Relaxed structures from a DFT study of In on Hf's site near the interface of amorphous HfO2 on amorphous InGa3Zn2O8

They can include metastable forms and reference structures, such as a clean host or a free molecule. Learned potentials proposed many of the starting structures, and made any amorphous part.

A periodic cell (Ga30Hf39In11O160Zn20, net moment 1 μB), relaxed in r2SCAN:
260
Lattice="11 0 0 0 11 0 0 0 25.96" pbc="T T T"
Ga 0.889 4.837 0.173
O 0.667 1.336 0.382
Ga 1.817 9.364 0.548
O 4.516 5.728 0.711
O 4.295 10.982 0.659
O 0.506 8.086 0.837
O 10.289 5.826 0.926
O 3.446 8.447 0.896
Zn 4.788 1.88 0.992
In 9.774 2.432 1.106
O 7.71 9.951 1.294
Zn 7.308 0.841 1.708
O 1.842 5.51 1.659
O 7.188 5.851 1.693
Zn 7.085 7.963 1.775
In 9.799 9.794 1.819
O 1.059 10.37 1.938
Ga 1.425 1.29 2.14
O 6.238 2.614 2.128
Zn 5.721 4.565 2.065
Ga 4.515 9.769 2.09
O 3.178 2.026 2.184
Ga 0.514 6.769 2.26
O 9.027 7.764 2.335
O 0.604 3.032 2.391
O 9.352 0.845 2.471
O 8.903 3.716 2.548
Ga 8.896 5.602 2.533
In 3.474 6.764 2.454
Zn 2.641 3.841 2.696
O 5.24 8.073 2.844
O 5.785 0.053 2.983
O 1.715 7.848 3.154
O 4.253 4.903 3.361
O 10.596 5.789 3.546
O 3.355 10.153 3.473
Zn 7.559 2.858 3.624
Zn 4.056 0.997 3.716
Ga 1.508 9.659 3.727
Ga 0.176 4.066 3.9
O 10.318 9.627 3.971
O 1.183 0.756 4.067
O 8.18 6.034 4.292
In 10.092 0.785 4.509
In 9.061 7.942 4.489
Ga 6.745 10.649 4.483
O 1.915 4.285 4.554
Ga 5.45 7.878 4.704
O 7.103 8.879 4.683
O 8.026 0.967 4.944
O 3.486 6.906 4.859
O 10.242 2.964 5.038
O 6.593 3.548 5.089
Ga 3.487 5.054 5.157
O 3.682 1.945 5.284
Ga 7.214 5.173 5.555
O 1.633 9.343 5.59
O 5.895 6.427 5.705
O 5.875 0.228 5.996
In 1.901 1.217 6.042
Ga 2.763 8.033 6.106
Zn 5.066 2.878 6.179
O 4.574 8.697 6.334
O 9.747 7.891 6.447
O 10.816 0.322 6.552
Zn 0.026 9.311 6.689
Ga 7.481 1.09 6.786
Ga 10.434 3.38 6.818
O 4.085 4.52 6.828
Ga 4.729 10.376 7.136
O 1.051 2.642 7.326
O 10.526 5.136 7.296
O 7.933 5.171 7.279
Zn 5.66 7.229 7.399
O 3.026 0.029 7.451
O 6.323 2.308 7.576
O 9.096 2.289 7.597
Ga 9.115 6.608 7.612
O 2.02 7.441 7.675
O 8.338 10.733 7.791
O 7.405 7.632 8.22
Ga 9.96 0.586 8.254
Zn 0.916 5.893 8.271
O 5.798 10.386 8.617
In 7.685 3.585 8.698
O 0.36 9.864 8.662
Ga 4.171 4.653 8.765
O 4.541 6.661 8.857
Ga 7.447 9.4 8.857
Ga 2.173 10.379 8.97
Zn 1.696 2.657 9.06
O 3.725 2.849 9.12
Zn 5.483 1.515 9.168
O 10.19 6.923 9.198
Ga 2.856 7.411 9.398
O 5.976 4.603 9.563
O 2.37 5.484 9.564
O 3.473 9.199 9.55
Ga 10.702 8.73 10.039
O 1.867 0.778 10.083
O 9.919 0.985 10.094
O 7.186 2.01 10.104
O 8.905 9.323 10.14
In 6.306 6.616 10.162
O 8.853 4.155 10.452
O 1.373 7.898 10.534
O 6.402 8.792 10.489
Ga 9.54 5.873 10.646
O 4.822 0.698 10.748
Ga 4.869 9.878 10.671
O 1.072 3.237 10.757
Ga 8.302 0.846 11.024
In 3.324 2.021 11.16
O 8.123 6.835 11.182
Zn 0.427 0.408 11.36
Ga 1.827 4.877 11.403
Zn 7.23 3.402 11.602
O 3.511 4.055 11.641
O 10.988 5.47 11.657
Ga 7.923 8.732 11.704
O 0.018 9.571 11.849
O 5.091 6.7 11.861
In 10.255 3.142 12.001
O 7.643 10.592 12.22
Ga 1.226 8.094 12.425
O 4.507 9.417 12.405
O 8.347 2.014 12.508
Ga 4.717 5.072 12.484
O 2.139 6.402 12.761
O 0.098 1.453 12.926
O 2.936 1.084 12.966
O 6.161 4.064 12.964
Zn 5.656 8.088 13.188
O 1.283 3.905 13.366
O 10.653 7.581 13.422
O 7.599 8.128 13.438
O 9.58 4.342 13.619
Zn 3.444 10.307 13.637
Hf 0.151 5.64 13.805
Zn 10.108 9.442 13.777
O 2.175 8.675 14.021
Hf 7.418 0.732 14.073
Hf 1.669 2.127 14.059
O 4.213 5.251 14.308
O 5.789 2.002 14.748
Zn 8.253 6.798 14.67
Hf 3.162 6.958 14.668
O 8.784 10.493 14.801
Hf 5.582 3.99 15.032
O 4.944 7.911 14.985
O 0.297 10.439 15.009
O 6.02 10.579 15.244
O 8.549 1.98 15.256
O 1.593 5.79 15.293
O 7.153 5.193 15.437
O 3.201 2.629 15.518
O 3.151 10.717 15.525
O 9.972 5.949 15.557
In 9.027 3.985 15.654
O 0.665 1.883 15.802
Hf 9.98 0.728 16.008
Hf 4.625 0.969 16.137
Hf 1.56 9.444 16.144
O 7.768 7.656 16.369
Hf 6.118 8.894 16.448
O 2.71 7.731 16.572
O 10.952 8.046 16.775
O 5.437 4.02 17.035
O 10.99 4.015 16.965
Hf 0.553 6.109 16.976
Hf 1.871 2.937 17.162
O 10.1 10.344 17.513
O 6.011 1.267 17.607
O 8.381 4.308 17.642
Hf 6.867 5.739 17.703
O 5.366 7.29 17.65
O 9.568 1.8 17.816
Hf 9.126 8.464 17.771
O 4.87 9.872 17.809
O 3.532 1.851 17.908
O 7.47 9.709 17.882
O 2.159 10.026 17.941
O 2.162 4.829 17.968
Hf 3.623 8.241 18.384
O 1.084 1.736 18.618
Hf 5.327 2.897 18.773
Hf 9.974 3.63 18.777
O 8.228 6.841 18.762
O 10.744 5.743 18.871
O 1.726 7.528 19.104
Hf 6.465 0.002 19.211
Hf 10.123 0.439 19.211
Hf 2.716 0.487 19.341
O 6.016 4.9 19.37
O 3.896 6.473 19.616
O 10.134 8.408 19.561
O 6.962 2.145 19.785
Hf 1.725 5.565 19.852
O 4.686 0.951 20.004
O 3.343 9.464 20.116
O 8.403 10.817 20.105
O 8.835 4.513 20.211
O 0.792 10.785 20.215
O 0.706 3.885 20.3
O 9.828 2.098 20.434
O 4.217 3.443 20.402
Hf 9.459 6.459 20.453
Hf 0.938 8.772 20.554
O 6.18 9.751 20.898
O 2.398 1.601 21.138
Hf 4.83 5.29 21.16
Hf 7.717 3.206 21.308
O 0.403 6.743 21.288
O 8.101 7.674 21.352
Hf 0.566 2.262 21.488
O 2.755 5.691 21.606
Hf 8.122 9.625 21.793
Hf 4.433 9.051 21.865
O 10.29 9.441 21.948
Hf 4.257 2.001 21.976
O 6.692 4.863 21.967
O 5.33 7.165 21.983
O 2.3 8.446 22.141
O 6.272 2.136 22.503
O 9.137 5.658 22.479
O 4.289 10.965 22.525
O 4.251 3.979 22.865
Hf 7.251 6.664 22.949
O 8.776 2.734 22.964
Hf 1.648 6.773 23.048
O 0.528 3.453 23.091
O 0.438 0.922 23.216
O 7.147 8.722 23.451
O 8.684 10.739 23.481
Hf 10.683 10.143 23.747
Hf 9.712 4.33 23.85
O 3.204 1.709 24.012
O 0.383 8.197 23.974
O 4.276 8.914 24.01
Hf 7.134 2.197 24.417
O 5.804 5.952 24.449
O 3.121 6.334 24.359
O 0.327 5.776 24.487
Hf 3.95 10.856 24.557
O 6.1 0.305 24.704
Hf 1.303 2.151 24.651
O 8.46 6.678 24.732
Hf 4.161 4.464 24.768
O 1.933 10.309 24.948
O 8.041 3.968 24.998
Hf 7.506 9.921 25.126
Hf 4.632 7.44 25.348
O 5.444 2.996 25.394
Hf 10.214 7.342 25.384
O 10.701 3.478 25.515
O 2.349 3.813 25.454
O 9.619 9.409 25.49
Zn 7.234 5.506 25.791
O 8.244 1.315 25.897
O 6.282 8.373 25.956

A periodic cell (Ga30Hf39In11O160Zn20, charge -1), relaxed in r2SCAN:
260
Lattice="11 0 0 0 11 0 0 0 25.96" pbc="T T T"
O 6.269 8.387 0.018
Ga 0.869 4.842 0.178
O 0.634 1.334 0.382
Ga 1.806 9.359 0.55
O 4.513 5.741 0.748
O 4.28 10.986 0.67
O 0.49 8.09 0.843
O 10.273 5.836 0.948
O 3.438 8.451 0.914
Zn 4.771 1.887 0.979
In 9.744 2.435 1.093
O 7.695 9.959 1.32
Zn 7.286 0.85 1.706
O 1.828 5.512 1.669
O 7.179 5.854 1.706
Zn 7.075 7.966 1.783
In 9.789 9.802 1.816
O 1.056 10.373 1.945
Ga 1.411 1.295 2.128
O 6.218 2.619 2.141
Zn 5.701 4.571 2.062
Ga 4.501 9.77 2.092
O 3.164 2.029 2.181
Ga 0.506 6.775 2.264
O 9.016 7.775 2.343
O 0.596 3.035 2.388
O 9.348 0.852 2.469
Ga 8.893 5.611 2.527
In 3.468 6.763 2.459
O 8.904 3.722 2.557
Zn 2.626 3.843 2.696
O 5.232 8.077 2.861
O 5.774 0.057 2.983
O 1.711 7.85 3.158
O 4.238 4.896 3.377
O 3.353 10.16 3.488
Zn 7.548 2.871 3.619
O 10.59 5.802 3.56
Zn 4.058 1.01 3.706
Ga 1.509 9.661 3.73
Ga 0.16 4.072 3.888
O 10.312 9.635 3.976
O 1.18 0.761 4.068
O 8.174 6.043 4.292
In 10.09 0.793 4.5
In 9.062 7.946 4.493
Ga 6.751 10.652 4.468
O 1.895 4.277 4.564
Ga 5.451 7.879 4.713
O 7.104 8.886 4.696
O 8.025 0.974 4.935
O 3.477 6.899 4.874
O 10.241 2.965 5.035
O 6.606 3.552 5.102
Ga 3.468 5.047 5.16
O 3.684 1.979 5.266
Ga 7.218 5.183 5.559
O 1.624 9.325 5.59
O 5.897 6.432 5.72
O 5.868 0.251 5.969
In 1.905 1.25 6.022
Ga 2.764 8.031 6.118
Zn 5.067 2.895 6.18
O 4.578 8.699 6.335
O 10.82 0.331 6.549
O 9.745 7.9 6.454
Zn 0.021 9.319 6.686
Ga 7.46 1.113 6.767
Ga 10.44 3.402 6.807
O 4.076 4.527 6.834
Ga 4.747 10.387 7.114
O 1.053 2.656 7.321
O 7.947 5.182 7.277
O 10.542 5.154 7.276
O 3.036 0.022 7.394
Zn 5.662 7.239 7.412
O 6.317 2.322 7.58
O 9.089 2.316 7.573
Ga 9.12 6.618 7.624
O 2.035 7.444 7.698
O 8.325 10.754 7.767
Ga 9.936 0.628 8.209
O 7.414 7.651 8.211
Zn 0.924 5.898 8.271
O 5.795 10.41 8.603
In 7.689 3.605 8.701
O 0.398 9.829 8.652
Ga 4.202 4.671 8.767
Ga 7.453 9.422 8.847
O 4.545 6.673 8.873
Ga 2.202 10.351 8.905
Zn 1.764 2.667 9.031
O 3.766 2.873 9.141
Zn 5.47 1.546 9.189
O 10.211 6.9 9.206
Ga 2.858 7.407 9.433
O 5.997 4.639 9.549
O 2.377 5.471 9.569
O 3.474 9.192 9.566
O 1.94 0.787 9.974
O 9.918 1.006 10.037
Ga 10.724 8.7 10.012
O 7.173 2.06 10.111
O 8.947 9.331 10.11
In 6.33 6.641 10.178
O 8.866 4.161 10.45
O 6.429 8.83 10.47
O 1.355 7.849 10.579
Ga 9.568 5.865 10.688
Ga 4.875 9.889 10.685
O 4.819 0.709 10.767
O 1.158 3.155 10.783
Ga 8.312 0.928 11.012
Zn 0.492 0.456 11.163
In 3.308 2.019 11.214
O 8.157 6.863 11.159
Ga 1.858 4.854 11.384
Zn 7.289 3.484 11.63
O 3.533 4.05 11.683
O 0.012 5.343 11.664
Ga 7.961 8.8 11.68
O 0.083 9.607 11.826
O 5.095 6.694 11.857
In 10.312 3.133 12.066
O 7.696 10.666 12.196
O 4.544 9.379 12.4
O 8.386 2.074 12.508
Ga 4.745 5.073 12.518
Ga 1.147 8.049 12.48
O 2.11 6.336 12.795
O 2.854 0.958 12.937
O 0.016 1.276 12.854
O 6.201 4.091 12.998
Zn 5.712 8.052 13.203
O 1.228 3.697 13.406
O 10.597 7.435 13.377
O 7.614 8.224 13.37
Zn 10.357 10.368 13.466
Zn 3.481 10.228 13.649
O 9.605 4.326 13.67
Hf 0.23 5.535 13.866
O 2.121 8.644 14.032
Hf 7.428 0.786 14.102
Hf 1.613 1.924 14.152
O 4.24 5.269 14.333
Zn 8.925 7.432 14.546
O 5.767 2.016 14.735
Hf 3.172 6.96 14.698
O 8.916 10.625 14.743
O 4.924 7.96 14.969
O 0.502 10.735 15.03
Hf 5.607 4.016 15.085
O 8.498 2.061 15.312
O 1.664 5.716 15.346
O 6.111 10.603 15.281
O 3.118 2.528 15.495
O 3.263 10.639 15.528
O 7.091 5.173 15.625
O 10.078 5.992 15.596
In 8.991 4.122 15.684
O 0.542 2.062 15.86
Hf 9.951 0.847 16.104
Hf 4.626 0.991 16.129
O 7.953 7.909 16.159
Hf 1.553 9.465 16.172
Hf 6.167 8.859 16.437
O 2.722 7.716 16.596
O 10.997 8.113 16.723
O 0.025 4.101 17.047
Hf 0.65 6.176 17.05
O 5.312 3.913 17.066
Hf 1.865 3.002 17.187
O 10.113 10.382 17.514
O 5.971 1.207 17.631
O 5.461 7.205 17.564
O 8.406 4.27 17.694
Hf 9.139 8.495 17.741
Hf 6.836 5.626 17.781
O 3.503 1.833 17.898
O 9.527 1.812 17.889
O 4.931 9.737 17.926
O 7.487 9.696 17.921
O 2.131 10.11 17.912
O 2.207 4.861 18.02
Hf 3.682 8.098 18.435
O 1.067 1.818 18.642
O 8.225 6.852 18.679
Hf 5.276 2.833 18.82
Hf 10.02 3.653 18.814
O 10.744 5.784 18.892
O 1.661 7.54 19.009
Hf 6.407 10.934 19.221
Hf 10.061 0.422 19.267
Hf 2.667 0.503 19.336
O 6.056 4.762 19.422
O 10.126 8.443 19.557
O 3.845 6.481 19.688
O 6.924 2.091 19.813
Hf 1.777 5.639 19.91
O 4.631 0.938 20.015
O 3.26 9.435 20.107
O 8.353 10.805 20.137
O 8.844 4.532 20.236
O 0.763 10.79 20.2
O 0.712 3.935 20.326
O 4.16 3.44 20.433
Hf 9.455 6.494 20.426
O 9.828 2.099 20.462
Hf 0.958 8.774 20.516
O 6.132 9.732 20.935
O 2.361 1.595 21.166
Hf 4.749 5.318 21.154
Hf 7.647 3.248 21.273
O 0.396 6.797 21.277
O 8.052 7.678 21.327
Hf 0.554 2.319 21.489
O 2.658 5.591 21.742
Hf 8.089 9.622 21.812
Hf 4.367 9.037 21.865
O 10.247 9.468 21.944
Hf 4.216 2.002 21.993
O 6.644 4.892 21.976
O 5.292 7.17 22.028
O 2.28 8.436 22.157
O 6.233 2.137 22.509
O 9.133 5.698 22.476
O 4.235 10.955 22.531
O 8.71 2.79 22.946
O 4.243 3.964 22.898
Hf 7.23 6.663 22.94
O 0.478 3.47 23.121
Hf 1.629 6.757 23.063
O 0.414 0.934 23.228
O 7.17 8.706 23.491
O 8.648 10.762 23.498
Hf 10.646 10.157 23.738
Hf 9.666 4.361 23.856
O 3.173 1.711 24.032
O 0.33 8.208 23.974
O 4.265 8.916 24.024
Hf 7.11 2.2 24.398
O 3.095 6.348 24.411
O 0.308 5.788 24.51
O 5.786 5.952 24.473
Hf 3.926 10.857 24.559
O 6.07 0.311 24.706
Hf 1.268 2.164 24.651
O 8.457 6.621 24.739
Hf 4.138 4.47 24.772
O 8.025 3.945 25.038
O 1.922 10.301 24.957
Hf 7.485 9.941 25.145
O 5.426 3.004 25.406
Hf 4.623 7.445 25.354
Hf 10.187 7.354 25.387
O 10.673 3.492 25.525
O 2.328 3.815 25.471
O 9.59 9.416 25.506
Zn 7.208 5.492 25.804
O 8.213 1.3 25.897

A periodic cell (Ga30Hf39In11O160Zn20, charge +1), relaxed in r2SCAN:
260
Lattice="11 0 0 0 11 0 0 0 25.96" pbc="T T T"
Ga 0.872 4.792 0.209
O 0.636 1.286 0.365
Ga 1.82 9.306 0.537
O 4.52 5.696 0.708
O 4.278 10.958 0.651
O 0.599 7.952 0.759
O 10.266 5.782 0.949
O 3.471 8.422 0.888
Zn 4.755 1.859 0.99
In 9.713 2.414 1.083
O 7.674 9.915 1.318
Zn 7.265 0.815 1.713
O 1.837 5.466 1.688
O 7.184 5.844 1.707
Zn 7.085 7.936 1.792
In 9.771 9.801 1.821
O 1.018 10.313 1.914
Ga 1.393 1.266 2.112
O 6.209 2.599 2.134
Zn 5.71 4.551 2.078
Ga 4.5 9.748 2.084
O 3.149 1.998 2.175
Ga 0.502 6.741 2.26
O 9.065 7.762 2.317
O 0.579 3.011 2.36
In 3.46 6.749 2.442
O 9.319 0.836 2.458
Ga 8.896 5.573 2.53
O 8.881 3.689 2.557
Zn 2.644 3.811 2.703
O 5.229 8.057 2.845
O 5.76 0.038 2.983
O 1.695 7.834 3.144
O 4.24 4.901 3.371
O 3.332 10.138 3.46
Zn 7.533 2.837 3.628
O 10.587 5.769 3.558
Zn 4.034 0.979 3.706
Ga 1.489 9.644 3.715
Ga 0.172 4.045 3.869
O 1.164 0.743 4.038
O 10.291 9.637 3.982
O 8.166 6.047 4.28
In 10.072 0.792 4.486
In 9.056 7.943 4.48
Ga 6.74 10.65 4.475
O 1.902 4.243 4.562
Ga 5.438 7.883 4.699
O 7.095 8.884 4.682
O 8.003 0.995 4.918
O 3.46 6.908 4.872
O 10.251 2.949 5.024
O 6.596 3.557 5.103
Ga 3.456 5.06 5.152
O 3.671 1.961 5.259
Ga 7.2 5.194 5.544
O 1.608 9.337 5.578
O 5.877 6.439 5.71
O 5.865 0.26 5.976
In 1.875 1.271 6.002
Ga 2.751 8.05 6.109
Zn 5.043 2.905 6.156
O 4.563 8.72 6.327
O 10.795 0.344 6.53
O 9.713 7.924 6.456
Zn 0.003 9.336 6.664
Ga 7.442 1.158 6.753
Ga 10.422 3.414 6.789
O 4.059 4.537 6.831
Ga 4.721 10.411 7.105
O 1.021 2.656 7.333
O 7.908 5.217 7.277
O 10.51 5.168 7.255
O 3.015 0.054 7.389
Zn 5.633 7.263 7.392
O 9.055 2.34 7.551
O 6.281 2.352 7.58
Ga 9.095 6.635 7.613
O 2.012 7.483 7.697
O 8.288 10.793 7.769
Ga 9.918 0.65 8.184
Zn 0.901 5.934 8.216
O 7.362 7.677 8.235
O 0.384 9.872 8.639
O 5.74 10.437 8.626
In 7.669 3.636 8.681
Ga 4.197 4.708 8.747
Ga 7.427 9.462 8.836
O 4.514 6.696 8.866
Ga 2.182 10.398 8.899
Zn 1.717 2.707 9.046
Zn 5.436 1.579 9.181
O 3.729 2.937 9.178
O 10.187 6.912 9.195
Ga 2.823 7.448 9.433
O 5.985 4.668 9.589
O 2.329 5.522 9.559
O 3.437 9.23 9.588
O 1.945 0.835 9.984
O 9.92 1.049 10.011
Ga 10.712 8.725 9.974
O 7.154 2.083 10.093
O 8.941 9.329 10.073
In 6.302 6.701 10.155
O 8.847 4.189 10.45
O 6.429 8.91 10.498
O 1.316 7.892 10.598
Ga 9.54 5.896 10.674
Ga 4.853 9.958 10.652
O 4.812 0.785 10.799
O 1.096 3.202 10.806
Ga 8.332 1.016 10.991
Zn 0.488 0.52 11.15
In 3.291 2.099 11.215
O 8.123 6.879 11.172
Ga 1.783 4.931 11.323
Zn 7.199 3.546 11.57
Ga 7.975 8.791 11.645
O 10.977 5.412 11.696
O 3.419 4.124 11.754
O 5.036 6.791 11.83
O 0.04 9.669 11.823
In 10.246 3.217 12.094
O 7.989 10.687 12.238
O 4.56 9.505 12.404
O 8.294 2.156 12.514
Ga 4.675 5.173 12.483
Ga 1.078 8.151 12.501
O 10.89 1.291 12.848
O 2.046 6.441 12.834
O 2.747 1.066 12.941
O 6.128 4.173 12.952
Zn 5.683 8.133 13.18
Zn 9.978 10.505 13.207
O 10.549 7.507 13.431
O 7.579 8.311 13.362
O 1.04 3.701 13.517
O 9.474 4.493 13.643
Zn 3.494 10.356 13.634
Hf 0.196 5.602 13.908
O 2.062 8.8 14.045
Hf 7.405 0.846 14.1
Hf 1.484 1.901 14.174
O 4.171 5.333 14.319
Zn 8.924 7.589 14.535
O 5.703 2.011 14.557
Hf 3.137 7.052 14.652
O 8.934 10.646 14.804
Hf 5.511 4.019 14.99
O 4.893 8.034 14.953
O 0.608 0.253 15.293
O 8.425 2.105 15.323
O 6.158 10.666 15.327
O 1.661 5.806 15.359
O 2.928 2.433 15.532
O 3.358 10.688 15.543
In 8.842 4.237 15.585
O 6.915 5.181 15.685
O 10.138 6.008 15.705
Hf 4.708 1.106 16.141
O 0.27 2.456 16.065
Hf 1.622 9.653 16.123
Hf 9.822 0.866 16.196
O 7.924 7.868 16.17
Hf 6.14 8.888 16.44
O 2.669 7.778 16.573
O 0.014 8.298 16.621
O 5.084 3.416 16.837
O 0.002 3.725 16.767
Hf 0.76 6.466 17.029
Hf 2.02 2.95 17.304
O 5.427 7.199 17.528
O 8.44 4.309 17.604
O 10.045 10.414 17.575
O 6.022 1.118 17.667
Hf 9.133 8.52 17.727
Hf 6.898 5.735 17.768
O 7.483 9.665 17.927
O 2.168 10.079 17.922
O 3.518 1.733 17.969
O 9.43 1.808 17.971
O 2.192 4.823 17.978
O 4.948 9.684 17.991
Hf 3.668 8.091 18.425
O 1.04 1.749 18.619
O 10.742 5.653 18.661
O 8.23 6.884 18.689
Hf 5.321 2.766 18.811
Hf 9.971 3.613 18.821
O 1.617 7.489 18.927
O 5.955 4.745 19.189
Hf 10.066 0.416 19.338
Hf 6.416 10.875 19.279
Hf 2.683 0.431 19.4
O 10.152 8.366 19.509
O 3.801 6.462 19.674
O 6.954 2.064 19.838
Hf 1.763 5.596 19.873
O 4.66 0.881 20.047
O 8.773 4.5 20.13
O 3.23 9.382 20.118
O 0.776 10.742 20.211
O 8.368 10.751 20.166
O 0.666 3.909 20.262
O 4.203 3.387 20.413
Hf 9.463 6.435 20.387
O 9.805 2.103 20.52
Hf 0.951 8.729 20.53
O 6.152 9.665 20.983
Hf 4.718 5.271 21.127
O 2.362 1.612 21.152
O 0.396 6.714 21.195
Hf 7.702 3.17 21.327
O 8.101 7.605 21.309
Hf 0.561 2.333 21.531
O 2.634 5.5 21.702
Hf 8.122 9.545 21.838
O 6.635 4.835 21.856
Hf 4.364 8.974 21.884
O 10.294 9.416 21.917
Hf 4.234 1.966 22.007
O 5.303 7.107 22.007
O 2.273 8.339 22.143
O 9.13 5.555 22.375
O 6.254 2.099 22.511
O 4.201 10.907 22.512
O 4.255 3.935 22.879
Hf 7.242 6.572 22.9
O 8.712 2.752 23.027
O 0.487 3.478 23.127
Hf 1.624 6.658 23.064
O 0.42 0.908 23.21
O 7.255 8.594 23.505
O 8.694 10.682 23.496
Hf 10.692 10.104 23.739
Hf 9.625 4.375 23.932
O 0.301 8.126 23.925
O 3.177 1.674 24.022
O 4.29 8.871 24.007
Hf 7.106 2.14 24.43
O 5.822 5.891 24.44
O 3.121 6.308 24.362
O 0.323 5.736 24.525
Hf 3.919 10.815 24.55
O 6.072 0.234 24.665
Hf 1.266 2.139 24.653
O 8.546 6.389 24.654
Hf 4.144 4.421 24.771
O 1.907 10.23 24.922
O 8.026 3.848 25.143
Hf 7.502 9.898 25.152
Hf 4.655 7.394 25.342
O 5.412 2.942 25.393
Hf 10.197 7.311 25.392
O 10.681 3.443 25.524
O 2.333 3.78 25.47
O 9.62 9.357 25.52
Zn 7.202 5.441 25.814
O 8.204 1.193 25.887
O 6.319 8.306 25.945
